Task: estimate the r2SCAN+rVV10 result for the reaction Al(CH3)2* + H* → AlCH3* + CH4(g) (elimination from an adsorbed fragment; the group's CH3 leaves with the other site's H) at two bonded surface atoms (In-H and N-Al(CH3)2) on otherwise uncovered (10-10) surface of InN (1.61 nm² surface cell) (remark: the surface rearranged as it relaxed).
Answer: d(C–H) at the TS (bond formed) 1.51 angstrom, R(Al-C) in the transition-state geometry, bond broken 2.14 angstrom, R(In-H) in the transition-state geometry, bond broken 1.96 angstrom and lower bound on the imaginary frequency of the transition state 1188 cm^-1